orthorhombic TaRhIrPd (space group Pmmm, no. 47) | DFT (r2SCAN) | palladium 4d occupation number per atom: 9.1 | occupied Pd 4d band centre relative to E_F: -4.04 eV